Formula	Symmetry	Functional	Calculated band gap [eV]
Ra2CmNbO6	Fm-3m	DFT (r2SCAN)	2.24
AgCd2CsP2	C2/m	hybrid DFT (HSE06)	0.71
ClO3RuSr2	P4/nmm	r2SCAN+rVV10	0.00
Cs2Cu2Se4Ti	P42/mcm	hybrid DFT (HSE06)	2.25
CsI5La2	P4/mbm	hybrid DFT (HSE06)	0.67
LaCu2O4	C2/c	DFT (r2SCAN)	0.38
Co2OCl2	P-3m1	hybrid DFT (HSE06)	3.85
osmium dinitride (OsN2)	Pnnm	DFT (r2SCAN)	0.00
AgBiSBr2	Cmcm	hybrid DFT (HSE06)	1.39
YBiTe3	R3m	hybrid DFT (HSE06)	1.41
Cs2MnF6	Fm-3m	r2SCAN+rVV10	3.63
BaF6ScTl	F-43m	r2SCAN0	8.05